Computed values

According to ωB97M-V//ωB97X-D3(BJ), the gas-phase dissociative electron attachment e⁻ + MoMeF4 → MoMeF3⁻ + F (remark: not checked against measurements) has a reaction threshold energy from thermochemistry at 0 K of 2.70 eV.

According to ωB97M-V//ωB97X-D3(BJ), the gas-phase dissociative ionization e⁻ + GeH2(py) → GeH(py)⁺ + H + 2 e⁻ (py: pyridine) (remark: not checked against measurements) has a reaction threshold energy from thermochemistry at 0 K of 8.67 eV.